Simulation summary

## Pnnm CuSe2(101) on Fm-3m NaCl(100)
r²SCAN+rVV10 results
remark: this method failed a lab check: work of separation
work of interfacial separation: 0.220 J/m²